Computed values

[DFT-PBEsol] NiPtSi2 (100) (Pmn2_1), t_film = 10.6 Å: E_vac − E_F = 4.95 eV